Calculated properties

Within r²SCAN, the (0001) surface of MgBa2C6O6N6 (space group R-3, no. 148) is found to have an E_vac − E_VBM of 5.3 eV.